crystal & system & functional & remark & Bader charge of the reacting Al atom at the transition state [e] & Bader charge of the reacting H atom at the transition state [e] \\
\hline
a-Al$_{2}$O$_{3}$ slab with 7.2 surface OH per nm² & reaction C2H6ClOSi* + H* → C2H7ClOSi at a full inhibitor layer of dichlorodimethylsilane (bound by SiMe2Cl2 + H* → SiC2H6Cl* + HCl; 3.6 per nm²), 1.11 nm² cell & r2SCAN+rVV10 & one patch of a glass that a learned potential made; the slab has a lower form & 2.59 & 0.63 \\